DFT results

Crystal; Case; Method; d_min(Cl_ads-Pt_surf) [Å]
atomic Cl adsorbed on Pt(111), with a quarter layer of O in fcc hollows (2×2); coverage 0.94 per nm²; RPBE; 2.33